Computed values

Compound & Case & Functional & Remark & Result \\
\hline
unpassivated germanium (100) in the p(2×2) tilted-dimer structure & N atom (in C6H18HfN3; bonded to 2 C, and to Ge of the surface) of the adsorbed product of the step Hf(NMe2)3* → Hf(NMe2)2* + NMe2* (earlier: Hf(NMe2)4 dissociates at its bond to NMe2), coverage 0.78 per nm² & r2SCAN+rVV10 & the product may have lower forms & shortest bond length N-C 1.40 Å; longest bond length N-C 1.45 Å; bond length N-Ge (to the surface) 1.91 Å; height above the adsorbate-free surface's top heavy atom 1.2 Å \\
bare Si0.5Ge0.5(100), with buckled dimers (p(2×2)) & N atom (in C6H18N3Sn; bonded to 2 C and Sn; one of 2 alike) of reacted Sn(NMe2)4 (split into C6H18N3Sn (on Ge and Si) and C2H6N (on Si)), coverage 0.82 per nm² & r2SCAN+rVV10 & one random arrangement of the alloy; other products may be lower & shortest bond length N-C 1.44 Å; longest bond length N-C 1.45 Å; bond length N-Sn 2.03 Å; height above the adsorbate-free surface's top heavy atom 2.4 Å \\
0.5 ML O(3-fold hollow)/Mo(110)-(2×1) & N atom (bonded to 2 C and Hf, and to Mo of the surface; one of 2 alike) of intact adsorbed Hf(NEtMe)4, coverage 0.55 per nm² & r2SCAN+rVV10 & at best metastable, as a reacted form is lower & shortest bond length N-C 1.47 Å; longest bond length N-C 1.49 Å; bond length N-Hf 2.32 Å; bond length N-Mo (to the surface) 2.42 Å; height above the adsorbate-free surface's top heavy atom 1.3 Å \\
TiO2(001) (anatase, hydroxylated, terminal OH at 4.7 nm⁻²) & N atom (bonded to 2 C) of intact adsorbed 1,2,4-triazole, coverage 0.78 per nm² & r2SCAN+rVV10 & the real surface's full reconstruction is left out & shortest bond length N-C 1.33 Å; longest bond length N-C 1.34 Å; height above the adsorbate-free surface's top heavy atom 2.5 Å \\